At the HSE06 hybrid DFT level, Hf on Al's site next to Si on Al's site in wurtzite AlN in P63mc (charge +1, spin 1/2, about C1 symmetry, nucleus: Hf with 5 N at 2.02 to 2.76 Å, part of the defect and with the most spin) (remark: hardly checked against measurements for such a metal; sensitive to the k-mesh; rough, as it's sensitive to the k-mesh; the orbital term is left out, and may be large; the isotropic part lacks core polarization) shows a ¹⁷⁷Hf isotropic hyperfine parameter a_iso of 4.81 MHz and a dipolar ¹⁷⁷Hf hyperfine coupling constant T (A∥ = a_iso + 2T) of -7.68 MHz.

According to r²SCAN+rVV10, an S vacancy with added NH near the interface of amorphous HfO2 on monolayer MoS2 (1.5 Å into the monolayer MoS2 from interface 1) (remark: one site in one model; a nearby site is lower; a lower state of another sort isn't counted; a broken-symmetry spin state; the passivant doesn't stay bonded at the defect; includes a wider rearrangement of the stack; not checked against measurements) has a binding energy (positive if bound) relative to a free NH radical (Fermi level at the CBM of monolayer MoS2) of 6.23 eV.

According to PBEsol on r²SCAN+rVV10 geometries, a substrate-free HfO₂ film with a thickness of 6 cation layers, cut parallel to the (100) plane of the polar Pca21 crystal (clean 1×2 slab, polar direction c, 1 V_O and 1 substitutional Mg on Hf sites per 51 Å² cell, dopants in cation layer 1 (surface)) (remark: not checked against measurements; the doped film is only metastable) has a ΔE_sol for host + rock-salt MgO → Mg-doped host + monoclinic HfO₂ of 0.160 eV per Mg and a ΔE_vac(doped) − ΔE_vac(undoped) with ΔE_vac taken as dopant-side face minus far face of -0.04 eV.

At the HSE06 hybrid DFT level, a vanadium dopant on a hafnium site in monoclinic HfO₂ in P2₁/c (charge +2, spin 1/2, about C1 symmetry, nucleus: O with 1 V at 1.87 Å and 3 Hf at 2.29 to 2.78 Å, 2.44 Å from the atom with the most spin) (remark: a lower, rearranged state exists) shows an atomic p spin population ρp (PAW sphere) of 0.089 electrons.

At the ωB97M-V/C-PCM//B3LYP-D4 level, the aqueous cleavage of the Si-O bond of Si(CF₃)(OH)₂-OSiH₃ (a cluster model of a low-k film or a silane's monolayer) by HF₂⁻ (microsolvated by 3 extra waters, 1 mol/L etchant, associative route) (remark: this method missed its lab check; in ωB97M-V/SMD it lies below a neighboring minimum, so is no barrier from that side; the vibrations don't confirm a saddle) shows a free energy of the hydrogen-transfer transition state TS2 with respect to the isolated reactants at 25 °C of 8.0 kJ/mol.

According to PW6B95-D3(BJ)//ωB97X-D3(BJ), the reaction of Ru(cymene)(chd) with CH₃ in the gas phase to form Ru(cyclo[C(CH(CH₂)(CH₃))CHCHC(CH₃)CHCH])(chd) + CH₄ (chd: 1,3-cyclohexadiene, cymene: p-cymene) (remark: the same calculation in ωB97M-V missed its lab check on activation energies) has a ΔH‡ (298 K, doublet path, vs. separated reactants) of 44.4 kJ/mol.

According to r²SCAN+rVV10, a perovskite cell of 8 BaTiO₃ units with co-substitution of 3 Ba by Nd and 3 Ti by Al (SG P1, 1 SQS cell, unstressed, pc axes a ≤ b ≤ c) (remark: not checked against measurements) has a lattice parameter along the a axis of 3.891 Å, a cell length b of 3.906 Å, a unit cell parameter c of 3.912 Å, a volume per formula unit of 59.46 Å³ and a ⟨B–X–B⟩ angle (B = octahedral cation, X = bridging anion) of 174.3 degrees.

According to HSE06 on r²SCAN geometries, a Zn atom (bonded to 4 O; 3.60 Å from the defect) at interstitial H (charge +1; as a hydroxyl; nearest metals Ga at 2.6 Å, In at 2.7 Å, In at 2.8 Å, In at 2.9 Å and Zn at 3.3 Å) in amorphous 5:1:6 indium-gallium-zinc oxide (remark: such values missed their lab check; a learned potential made the glass) has a ⁶⁷Zn quadrupolar coupling constant C_Q of -26.0 MHz.

At the DFT (PBEsol) level, SnS-structured SnS in the monolayer limit (at +4% strain along the armchair axis with the other axis held, in a form that is relaxed from a start with the two planes slid opposite ways, and the metals close together between the chalcogens, on the polar form's lattice) (remark: not checked against measurements) shows an energy relative to the polar phase of 332.84 meV per 4-atom cell.

At the r2SCAN meta-GGA level, cleavage through a sheet of Si on Mo sites in the (001) plane of MoSi₂ in I4/mmm (C11b-type, 2.44 Si atoms/nm², i.e. 1 per 4 in-plane primitive cells, neutral supercell, 1.33 Å gap between cut planes, Si on both fracture surfaces) (remark: not checked against measurements) shows a change in unrelaxed cleavage energy per Si atom with respect to the pristine crystal of -2.49 eV, a σ_max of the rigid traction–separation curve of 28.7 GPa and a relative change in peak traction with respect to the pure crystal of -18.9 %.

At the r²SCAN molecular dynamics level, one impact of a neutral 25 eV O atom on bare TiN(100) (incident along the normal, aimed at a point 0.1 Å from the highest Ti atom, on a line that passes 0.10 Å from Ti 0.2 Å below the top and 0.10 Å from N 2.2 Å below the top, slab at 0 K) (remark: the pseudopotentials make the closest collision's repulsion too high; one trajectory, not a mean) shows a max. O depth relative to the highest host atom (positive below, negative above) of -0.86 Å, a r_min(projectile–N) over the trajectory of 2.25 Å, a r_min(projectile–Ti) over the trajectory of 1.03 Å, an energy of the most energetic Ti recoil in the target of 14.38 eV and an energy of the most energetic N recoil in the target of 1.52 eV.

According to rev-vdW-DF2//r²SCAN+rVV10, the reaction N-H* + Ni(iPr-amd)2 → N-Ni(iPr-amd)* + HiPr-amd (first ligand exchange; iPr-amd = N,N'-diisopropylacetamidinato) on β-Si3N4(0001) with 6.0 NH2 and 6.0 NH per nm² (1.50 nm² cell) (remark: r2SCAN+rVV10 missed its lab check on barriers; a higher saddle may lie on the way; a spin crossing wasn't calculated; its electronic state is in doubt; the path ends above the lowest product, and the step's own rise may be far lower) has an effective energy barrier including the desorption step (largest climb from any state to any later state) of 2.09 eV.

According to r²SCAN+rVV10, AbC AcB-stacked SnSSe on PtSe₂, with SnSSe ordered S-Sn-Se from the bottom (stacking sequence read from the bottom up, capital letters denote anions, lattice-matched by strain) (remark: not checked against measurements) has a valence band edge Ev relative to the upper vacuum level (at fractional position 0.38 along the line from Γ to K) of -5.542 eV, a projected weight of the highest-energy valence band state on layer 1 from the bottom of 92 %, a projected weight of the highest-energy valence band state on layer 2 from the bottom of 8 %, a CBM at M vs. vacuum (top surface) of -5.077 eV, a CBM weight on layer 1 from the bottom of 2 % and a CBM weight on layer 2 from the bottom of 98 %.

At the PBEsol on r²SCAN geometries level, a recoiling Ga atom in ordered In₀.₅Ga₀.₅As (CuAu-type ordered zincblende, As_4 first-neighbour shell, 144 atoms, T = 0 K, direction about 3° from [100] and 51° to the closest bond, passing 1.9 Å from the As atom 4.5 Å ahead, one MD run with a 17.2 eV recoil) (remark: not checked against measurements) shows a highest potential energy of any trajectory frame, referenced to the ideal crystal of 12.36 eV.

At the r2SCAN meta-GGA level, an O atom (bonded to 3 Ga; to 3 Ga and 1 Zn without the defect; 3.49 Å from the defect) at an O vacancy (charge 0; the missing O was bonded to 3 Ga; nearest metals Ga at 1.6 Å, Ga at 1.7 Å, Zn at 3.4 Å, Zn at 3.4 Å and Ga at 3.5 Å) in a-Ga-Zn-O (cation ratio Ga:Zn = 2:1) (remark: not checked against measurements; a learned potential made the glass; includes a lasting rearrangement of the glass; with the core hole its sign may differ) shows an initial-state chemical shift of the O 1s binding energy from its mean in the defect-free film of -0.53 eV and a change in the atom's initial-state O 1s binding energy on introducing the defect of -0.03 eV.

At the HSE06 hybrid DFT level, ZrO₂ in the tetragonal P42/nmc structure with Al replacing 3.12% of the cations and H replacing 1.56% of the anions (zero stress, one Zr₃₁AlO₆₃H special quasirandom structure (SQS)) (remark: not checked against measurements) shows a shortest lattice parameter of the pseudocubic cell of 5.063 Å, an intermediate axis length of the pseudocubic unit cell of 5.063 Å and a largest of the three pseudocubic cell lengths of 5.195 Å.